Computed values

gas-phase ion-pair formation e⁻ + Ru(PhEt)(dmbd) → Ru(dmbd)⁻ + PhEt⁺ + e⁻, PhEt: ethylbenzene, dmbd: 2,3-dimethylbutadiene by B2GP-PLYP-D3(BJ)//ωB97X-D3(BJ) (remark: not checked against measurements) -> thermodynamic energy threshold E_thr at 0 K 11.92 eV
gas-phase electron-impact dissociative ionization e + MoHCl4 → MoCl4⁺ + H + 2e by B2GP-PLYP-D3(BJ)//ωB97X-D3(BJ) (remark: not checked against measurements) -> thermodynamic energy threshold E_thr at 0 K 9.90 eV
EI fragmentation GaH(AsH3) + e⁻ → [AsH3]⁺ + GaH + 2e⁻ (gas phase) by PBE0-D3(BJ)//ωB97X-D3(BJ) (remark: not checked against measurements) -> thermodynamic energy threshold E_thr at 0 K 9.95 eV
the gas-phase dissociative ionization e⁻ + MoH2F4 → MoHF4 + H⁺ + 2 e⁻ by B2GP-PLYP-D3(BJ)//ωB97X-D3(BJ) (remark: not checked against measurements) -> thermodynamic energy threshold E_thr at 0 K 15.07 eV
gas-phase dissociative electron attachment e⁻ + BMe2(NSi2H6) → BMe(NSi2H6) + CH3⁻ by ωB97M-V//ωB97X-D3(BJ) (remark: not checked against measurements) -> thermodynamic energy threshold E_thr at 0 K 4.37 eV
TiBr2⁻ + Br dissociation channel of electron attachment to an isolated TiBr3 molecule by CCSD(T)//ωB97X-D3(BJ) (remark: not checked against measurements; a ground state's spin is unsure) -> thermodynamic energy threshold E_thr at 0 K 2.51 eV
gas-phase dissociative electron attachment e⁻ + Si(NMe2)3(OH) → Si(NMe2)2(OH) + NMe2⁻ by PBE0-D3(BJ)//ωB97X-D3(BJ) (remark: not checked against measurements) -> thermodynamic energy threshold E_thr at 0 K 3.64 eV
gas-phase dissociative ionization e⁻ + GaMe(NMe2) → Ga(NMe2)⁺ + CH3 + 2 e⁻ by PBE0-D3(BJ)//ωB97X-D3(BJ) (remark: not checked against measurements) -> thermodynamic energy threshold E_thr at 0 K 8.43 eV